Simulation summary

orthorhombic YSc<sub>3</sub>In<sub>2</sub>N<sub>6</sub> (space group Amm2, #38) (-2.4% equibiaxial strain in (001)) was studied in r2SCAN, where its strain energy equals 17.82 meV atom⁻¹ and its mean in-plane stress (negative in compression) equals -9.588 GPa. A15 V3Si (space group Pm-3n) (+2.25% shear strain between [110] and [001]) was studied in MACE-MPA-0 (machine-learned potential), where its strain energy equals 1.491 meV atom⁻¹ and its shearing stress (τ) equals 1.675 GPa. Within r2SCAN, In3S4 (space group Fd-3m) (+2% biaxial strain in the (001) plane, other dimensions held) (remark: doubtful) is found to have a strain energy of 7.277 meV atom⁻¹. Within MACE-MPA-0 (machine-learned potential), rhombohedral BiAlO<sub>3</sub> (space group R3c, #161) (-1% equibiaxial strain in (10-10)) is found to have a strain energy of 1.500 meV atom⁻¹ and a mean in-plane stress (negative in compression) of -2.117 GPa. anti-CdI2-type tantalum hemicarbide (+1.12% [1-100]/[0001] shear strain) was studied in r2SCAN, where its strain energy equals 0.779 meV atom⁻¹ and its shearing stress (τ) equals 1.520 GPa. monoclinic Mo<sub>16</sub>AgAu (space group C2/m, #12) (-1.6% uniaxial strain parallel to [100]) was studied in PET-MAD-S 1.6 (machine-learned potential), where its strain energy equals 2.722 meV atom⁻¹ and its uniaxial normal stress (compression negative) equals -3.340 GPa. trigonal Pd<sub>2</sub>In<sub>3</sub> (space group P-3m1, #164) (-3% biaxial strain parallel to (10-10), zero out-of-plane strain) was studied in r2SCAN (remark: doubtful), where its strain energy equals 31.46 meV atom⁻¹. monoclinic Pd<sub>3</sub>Cu<sub>7</sub> (space group C2/m, #12) (+2.4% uniaxial strain parallel to [001]) was studied in MEAM (force field), where its strain energy equals 2.675 meV atom⁻¹ and its uniaxial normal stress (compression negative) equals 2.779 GPa. Within EAM (force field), tetragonal Pt<sub>4</sub>NiCu<sub>3</sub> (space group P4/mmm, #123) (+3% uniaxial strain parallel to [100]) is found to have a strain energy of 3.654 meV atom⁻¹ and a uniaxial normal stress (compression negative) of 3.263 GPa. Within rVV10, orthorhombic CH<sub>3</sub>SiNO (space group Pnma, #62) (+1% equibiaxial strain in (001)) is found to have a strain energy of 0.111 meV atom⁻¹ and a mean in-plane stress (negative in compression) of 0.173 GPa. Within r2SCAN, tetragonal RuIn<sub>3</sub> (space group P4<sub>2</sub>/mnm, #136) (+2% equibiaxial strain in (110)) is found to have a strain energy of 9.371 meV atom⁻¹ and a mean in-plane stress (negative in compression) of 3.299 GPa. monoclinic Sr<sub>5</sub>CaO<sub>6</sub> (space group C2/m, #12) (-3% biaxial strain parallel to (010), zero out-of-plane strain) was studied in MACE-MPA-0 (machine-learned potential), where its strain energy equals 22.18 meV atom⁻¹ and its mean in-plane stress (negative in compression) equals -7.518 GPa. orthorhombic Fr<sub>3</sub>KBr<sub>4</sub> (space group Cmmm, #65) (-3% uniaxial strain parallel to [010]) was studied in PBEsol, where its strain energy equals 4.674 meV atom⁻¹ and its uniaxial normal stress (compression negative) equals -1.122 GPa. Within PET-OMAD-S (machine-learned potential), trigonal PbMg<sub>2</sub>Cl<sub>6</sub> (space group P-31m, #162) (+1.12% [1-100]/[11-20] shear strain) is found to have a strain energy of 0.146 meV atom⁻¹ and a shearing stress (τ) of 0.171 GPa. Cu4Al (space group P213) (-1% biaxial strain in the (110) plane) was studied in PET-OMAD-S (machine-learned potential), where its strain energy equals 1.669 meV atom⁻¹ and its mean in-plane stress (negative in compression) equals -2.191 GPa. trigonal SrNiSO<sub>6</sub> (space group P312, #149) (+0.5% equibiaxial strain in (0001)) was studied in PET-OMAD-S (machine-learned potential), where its strain energy equals 0.560 meV atom⁻¹ and its mean in-plane stress (negative in compression) equals 1.576 GPa.